Formula & Symmetry & System & Functional & Work function [eV] \\
\hline
(001)-oriented Pt$_{4}$Cu$_{5}$Ge surface & No. 2 & slab thickness = 11.5 Å & LDA & 5.09 \\